Simulation summary

Sn(HPO4)(OH)(H2O)⁻ (aq), trigonal pyramidal, singlet, ligand bound by 1 phosphoryl O, protonated at phosphoryl O; ligand, in any protonation state: phosphate by B3LYP-D4/C-PCM with 12 explicit outer waters → mean length of the Sn–O bonds to the ligand's phosphoryl donors 2.172 Å, average Sn–O distance to the hydroxo ligands 2.120 Å, average Sn–OH₂ bond length 2.345 Å, no. of H-bonds donated to outer H₂O 2, number of hydrogen bonds accepted from outer-sphere water molecules 8